Formula & Space group & Case & Theory & Remark & Result \\
\hline
InGaSbBi & I2$_1$2$_1$2$_1$ & - & DFT (PBEsol) & - & near-Fermi-level density of states (DOS, window half-width ≈ 0.4 eV) 0.087 states/eV per atom; In$_2$SbBi–Ga$_2$SbBi mixing energy (I$\bar{4}$2d endmembers as reference) 12.32 meV/atom \\
yttrium indium selenide Y$_5$InSe$_4$ & I4/m & - & DFT (PBEsol) & - & near-Fermi-level density of states (DOS, window half-width ≈ 0.4 eV) 0.367 states/eV per atom \\
ruthenium oxide RuO$_2$ & P4$_2$/mnm & - & DFT-LDA & - & near-Fermi-level density of states (DOS, window half-width ≈ 0.4 eV) 0.673 states/eV per atom \\
TiNbCN & I4$_1$md & - & HSE06 hybrid DFT & - & near-Fermi-level density of states (DOS, window half-width ≈ 0.4 eV) 0.253 states/eV per atom \\
C15 TiCo$_2$ & - & - & HSE06 hybrid DFT & - & near-Fermi-level density of states (DOS, window half-width ≈ 0.4 eV) 0.893 states/eV per atom \\
La3Au8Al3 & P-1 & - & r²SCAN+rVV10+SOC & - & near-Fermi-level density of states (DOS, window half-width ≈ 0.4 eV) 0.473 states/eV per atom \\
Zr$_5$Pb$_3$ intermetallic & P6$_3$/mcm & point defect Mg$_{\mathrm{Pb}}$, 1 of 12 replaced & DFT-LDA & - & near-Fermi-level density of states (DOS, window half-width ≈ 0.4 eV) 0.759 states/eV per atom \\
VNbO4 & Pbcn & - & HSE06 hybrid DFT & - & near-Fermi-level density of states (DOS, window half-width ≈ 0.4 eV) 0.000 states/eV per atom; maximum spin magnetic moment on a single atom 1.612 Bohr magnetons \\
Ta$_3$Nb$_3$Co$_7$ intermetallic & R3m & - & HSE06 hybrid DFT & - & near-Fermi-level density of states (DOS, window half-width ≈ 0.4 eV) 0.688 states/eV per atom \\
B2 CoGa & Pm-3m & - & vdW-DF-cx & - & near-Fermi-level density of states (DOS, window half-width ≈ 0.4 eV) 0.619 states/eV per atom \\
FeCu3O6 & Cmmm & F substituting for O (4-fold site), 1 in 18 & vdW-DF-cx & not the ground state & near-Fermi-level density of states (DOS, window half-width ≈ 0.4 eV) 0.586 states/eV per atom; spin polarization around the Fermi energy 16.82 %; total spin magnetic moment of the cell 8.453 Bohr magnetons; maximum spin magnetic moment on a single atom 3.686 Bohr magnetons \\
CaGa4 & Fmmm & - & r2SCAN meta-GGA & - & near-Fermi-level density of states (DOS, window half-width ≈ 0.4 eV) 0.203 states/eV per atom \\